Crystal; Symmetry; System; Functional; Result
Pd2InTi; P4/mmm, #123; -; DFT-HSE06; minimum optical phonon frequency ω_min at the Γ point (imaginary modes negative) 95.56 cm⁻¹
Pd2AgGa; P4/mmm; -; DFT-PBEsol; "minimum optical phonon frequency ω_min at the Γ point (imaginary modes negative) 101.5 cm⁻¹; phonon-limited basal-plane resistivity at 300 K 5.521 μΩ cm; ρc (phonon-limited, 300 K) 3.737 μΩ cm; electron-phonon mass enhancement parameter λ 0.179; conduction-electron mean free path at 300 K 25.65 nm"
B4 magnesium selenide; -; -; PET-OMat-S (machine-learned potential); minimum optical phonon frequency ω_min at the Γ point (imaginary modes negative) 57.19 cm⁻¹
SrCoO6Cl; P312; -; DFT-r2SCAN; minimum optical phonon frequency ω_min at the Γ point (imaginary modes negative) 127.9 cm⁻¹
barium trisulfide; Aea2, #41; -; PBEsol+D3; minimum optical phonon frequency ω_min at the Γ point (imaginary modes negative) 51.09 cm⁻¹
LiSi2P3; Imm2, #44; under +2.25% shear between [001] and [100]; DFT-HSE06; minimum optical phonon frequency ω_min at the Γ point (imaginary modes negative) 103.6 cm⁻¹
In2Al3As3Sb2; R3m; -; DFT-r2SCAN; minimum optical phonon frequency ω_min at the Γ point (imaginary modes negative) 29.81 cm⁻¹
orthorhombic silicon diselenide; -; external pressure of 0.5 GPa; r²SCAN+D3(BJ); "minimum optical phonon frequency ω_min at the Γ point (imaginary modes negative) 58.23 cm⁻¹; average κL at 300 K 6.095 W/m·K; Tr(κL)/3 at 300 K with zero isotopic mass variance 6.383 W/m·K"